Calculated properties

Q: What does ωB97M-V/SMD//B3LYP-D4 give for the second transition state in the aqueous cleavage of the Al-Sb bond of Al(OH)2(H2O)-SbH2 (a cluster model of AlSb) by acid hydrolysis with H3O⁺ (3 further explicit waters, etchant at 1 mol/L, hydrolysis; at this point: H transfer)?
A: The intrinsic atomic orbital charge on the central Al is 1.65 e and the intrinsic atomic orbital charge on the leaving Sb is -0.27 e.